With DFT (r2SCAN), we obtain for Mg5Ag (space group P4/mmm, No. 123) an ωp of 7.32 eV, a root-mean-square Fermi velocity of 11.5 ×10⁵ m/s, a product of electrical resistivity ρ and carrier mean free path λ of 11.0 ×10⁻¹⁶ Ω m², a minimum plasma frequency of 7.15 eV, a maximum plasma energy ħω_p of 7.66 eV and a resistivity scaling figure of merit ρλ for the best axis of 10.8 ×10⁻¹⁶ Ω m².

Calculations on C9H5Cl2NO (space group P2/c, No. 13) with r2SCAN+rVV10 yield a mean atoms-in-molecules (AIM) charge on C of 0.22 e, a mean atoms-in-molecules (AIM) charge on H of 0.20 e, a mean atoms-in-molecules (AIM) charge on O of -1.22 e, a mean atoms-in-molecules (AIM) charge on N of -1.32 e and a mean atoms-in-molecules (AIM) charge on Cl of -0.23 e.

With r2SCAN+U, we obtain for Li3Co(CO3)(PO4) (space group P21/m) a convex hull distance ΔE_hull of 52 meV/atom and a volumetric mass density of 2.99 g cm⁻³.

With DFT (r2SCAN), we obtain for Cu4Au3In (space group Pmma, No. 51) a computed SOC-corrected band gap of 0.00 eV.

Calculations on Fr2S2O6 (space group P6_3mc, No. 186) with DFT (r2SCAN) yield a mean atoms-in-molecules (AIM) charge on Fr of 0.94 e, a mean atoms-in-molecules (AIM) charge on S of 3.28 e and a mean atoms-in-molecules (AIM) charge on O of -1.41 e.

With DFT (r2SCAN), we obtain for Y3Mg7Ir4 (space group C2/m, No. 12) a mean atomic volume of 20 Å^3/atom.

Calculations on FeAuBr5 (space group C2/c, No. 15) with r2SCAN+U+rVV10 yield an electron occupation of the 3d subshell per iron atom of 6.0, a Fe 3d-band center vs. EF (occupied states) of -6.39 eV, an electron occupation of the 5d subshell per gold atom of 9.4, an Au 5d-band center vs. EF (occupied states) of -3.72 eV, an electron occupation of the 4p subshell per bromine atom of 5.4 and a Br 4p-band center vs. EF (occupied states) of -2.60 eV.

Calculations on Ca2InSbP (space group P21/m) with r2SCAN+rVV10 yield an average imaginary part of the interband relative permittivity (800–2500 nm) of 17.